Calculated properties

Li$_{2}$CeN$_{2}$ [P$\bar{3}$m1, trigonal] | derived from the RPA on formation and cohesion (on PBEsol's orbitals) | formation energy per N atom by the RPA: -2.64 eV
Sr$_{2}$BeN$_{2}$ [I4/mmm, tetragonal] | derived from the RPA on formation and cohesion (on PBEsol's orbitals) | formation energy per N atom by the RPA: -2.29 eV
LiNbN$_{2}$ [I4$_{1}$/amd, tetragonal] | derived from the RPA on formation and cohesion (on PBEsol's orbitals) | formation energy per N atom by the RPA: -1.88 eV